Calculated properties

Within r2SCAN+rVV10, the reaction [C4H9S]* + RuCpEt(CO)2 → Et* + [C4H9S]Ru(C5H5)(CO)2 (RuCpEt(CO)2 = dicarbonyl(cyclopentadienyl)(ethyl)ruthenium) at a full inhibitor layer of butanethiol (bound by BuSH → C4H9S* + ½ H2; 6.1 per nm²), less one molecule per cell, on Cu(111) (clean surface) (A = 1.48 nm² per cell) (remark: not checked against measurements; from a constrained structure, not a true saddle) is found to have an ETS − E(separated reactants) of 3.68 eV and an energy barrier with respect to the adsorbed state of 4.21 eV.

Within rev-vdW-DF2//r2SCAN+rVV10, the reaction Mo(MeCp)(CO)2(NO) → Mo(MeCp)(CO)(NO)* + CO (Mo(MeCp)(CO)2(NO) = dicarbonyl(methylcyclopentadienyl)(nitrosyl)molybdenum) at a full inhibitor layer of acetic acid (bound by AcOH + OH* → C2H3O2* + H2O; 3.4 per nm²) on amorphous SiO2 with 4.1 OH/nm² (A = 1.45 nm² per cell) (remark: not checked against measurements; one patch of a glass that a learned potential made; the slab has a lower form) is found to have a reaction energy with the products still adsorbed, referenced to the separated reactants of 1.15 eV.

The reaction O-[C3H9Si]* + MoO2Cl2 → O-MoO2Cl* + [C3H9Si]Cl at a full inhibitor layer of (dimethylamino)trimethylsilane (bound by SiMe3(NMe2) + H* → SiC3H9* + C2H7N; 3.1 per nm²) on OH-terminated monoclinic HfO2(-111) (2.3 terminal and 2.3 bridging OH nm⁻²) (A = 1.31 nm² per cell) was studied in rev-vdW-DF2//r2SCAN+rVV10 (remark: not checked against measurements; an unconfirmed saddle), where its ETS − E(separated reactants) equals 0.68 eV and its energy barrier with respect to the adsorbed state equals 0.96 eV.

MoOCl4 adsorbed on a full inhibitor layer of aniline (bound by aniline → C6H6N* + ½ H2; 2.7 per nm²) on W(110) (clean surface) (A = 1.48 nm² per cell) was studied in r2SCAN+rVV10 (remark: the inhibitors move aside, over an unknown barrier), where its closest approach of the molecule's Cl to any surface W atom equals 2.55 Å, its closest approach of the molecule's O to any surface W atom equals 1.98 Å, its precursor Mo height above the top non-hydrogen atom of the undisturbed layer equals -1.0 Å and its net QTAIM (Bader) charge of the adsorbed species equals -1.49 e.

The reaction MoCl5 → MoCl4* + Cl* at a full inhibitor layer of iodoethane (bound by EtI → C2H5* + I*; 1.7 per nm²) on pristine TiN(100) (A = 1.78 nm², P = 10 Pa) was studied in transition-state theory on optB88-vdW//r2SCAN+rVV10 (remark: not checked against measurements; its electronic state is in doubt; the inhibitors move aside, over an unknown barrier; the product can fall back, so it assumes a further step that takes 1 s; with estimated vibrations), where its log10(r_net / s⁻¹) per site at 250 °C, competing reactions neglected equals -1.6, its log10(r_net / s⁻¹) per site at 400 °C, competing reactions neglected equals -1.1 and its log10(r_net / s⁻¹) per site at 550 °C, competing reactions neglected equals -0.8.

The reaction HfCp(NMe2)3 → C11H22HfN3* + H* (by C-H scission; HfCp(NMe2)3 = (cyclopentadienyl)tris(dimethylamido)hafnium) at a full inhibitor layer of 1-octanethiol (bound by OctSH → C8H17S* + ½ H2; 5.7 per nm²), less one molecule per cell, on bare Ru(0001) (1.57 nm² cell, gas at 10 Pa) was studied in transition-state theory on optB88-vdW//r2SCAN+rVV10 (remark: not checked against measurements; from a constrained structure, not a true saddle; the final products' energy is unknown; the inhibitors move aside, over an unknown barrier; the reference layer relaxed to a lower form; with estimated vibrations), where its log10(r_net / s⁻¹) per site at 150 °C, competing reactions neglected equals -45.6, its log10(r_net / s⁻¹) per site at 250 °C, competing reactions neglected equals -38.2 and its log10(r_net / s⁻¹) per site at 350 °C, competing reactions neglected equals -33.2.

Within transition-state theory on optB88-vdW//r2SCAN+rVV10, the reaction C8H17S* → C8H16 + SH* at a full inhibitor layer of 1-octanethiol (bound by OctSH → C8H17S* + ½ H2; 5.9 per nm²) on Mo(110) (clean surface) (A = 1.54 nm² per cell) (remark: r2SCAN+rVV10 missed its lab check on layers' densities and losses; with estimated vibrations) is found to have an Arrhenius desorption energy E_des of the gaseous product, T = 250 °C of 1.06 eV and a decadic logarithm of the rate constant for release of the gaseous product from the surface in s⁻¹ at 250 °C of 8.1.

The reaction Ge-H* + MoO2Cl2 → Ge-MoO2Cl* + HCl on H-passivated Ge(100)-2×1 with each dimer atom bonded to one H (A = 1.28 nm² per cell) was studied in r2SCAN+rVV10 (remark: this method missed its lab check on barriers), where its energy barrier with respect to the adsorbed state equals 1.11 eV and its ETS − E(separated reactants) equals 0.64 eV.